DFT results

Calculations on Al4ZnMgO8 in F-43m, cubic with DFT-PBEsol yield a formation energy of -2.92 eV/atom.
With DFT-PBEsol, we obtain for lead titanate in R3m, rhombohedral a density of 8.174 g/cm³, a mean distance to the nearest neighbour of 1.996 Å, a lattice constant a of 5.561 Å, a lattice constant c of 6.897 Å and a mean distance from the Pb site to its 12 nearest neighbours of 2.806 Å. Experiment gives PbTiO3 (P4mm) a density of 7.78 g/cm³ (ceramic).